DFT results

## O3ScY (space group R3), neutral scandium vacancy defect (site 2 of 2), 30-atom simulation cell
HSE results
calculated largest energy gap near the Fermi level: 3.283 eV
calculated HOMO-LUMO energy gap ΔE_HL: 1.381 eV
cell spin magnetic moment: 3 μB
largest atomic spin magnetic moment: 0.888 μB
measured: O3ScY (phase not stated): band gap = 5.8 eV (film, co-sputtered on Ge)

## AuMgSr (space group Pnma), (010)-oriented surface, thickness t = 6.7 Å
BEEF-vdW results
D(E) averaged from about 0.2 eV below to about 0.2 eV above E_F: 0.640 states/eV per atom

## CdO3Sr2 (space group P-3m1)
SevenNet-0 (machine-learned potential) results
ΔE_f: -2.18 eV atom⁻¹

## Ca2MnO6Sb (space group C2/m), neutral manganese-on-calcium antisite defect, 40 atoms per supercell, pure elements as reference
r²SCAN results
remark: not the ground state
defect formation enthalpy ΔH_f: 3.52 eV